Calculated properties

AuGdZn2 (Cmcm, No. 63) by r2SCAN → magnetic moment 1.91 μB per atom
Au2Bi2Cs (P21/m, No. 11) by r2SCAN+rVV10 → magnetic moment 0.00 μB per atom
Ca3Na6O12U2 (C2, No. 5) by r2SCAN+rVV10 → magnetic moment 0.00 μB per atom
β-Ta (P42/mnm) by PBEsol → magnetic moment 0.00 μB per atom
O8RbV3 (P21/m, No. 11) by r2SCAN → magnetic moment 0.00 μB per atom
thortveitite-type manganese pyroarsenate by r2SCAN+U → magnetic moment 0.00 μB per atom
Gd3CuO6 (P-1) by r2SCAN → magnetic moment 0.00 μB per atom
MgO16Se16Zn31 (C2, No. 5) by r2SCANh → magnetic moment 0.00 μB per atom
CTaV2 (C2221, No. 20) by r2SCAN → magnetic moment 0.00 μB per atom
Cd3Cu8Zr (R3m, No. 160) by r2SCAN → magnetic moment 0.00 μB per atom
Ca16O48PSn15 (P-1, No. 2) by r2SCANh → magnetic moment 0.00 μB per atom
GaHf5Sn3 (P63/mcm, No. 193) by r2SCAN → magnetic moment 0.00 μB per atom